Calculated properties

GGA-PBEsol run on WMoIr2Co4 in Amm2 finished: magnetic moment per atom = 0.16 Bohr magnetons per atom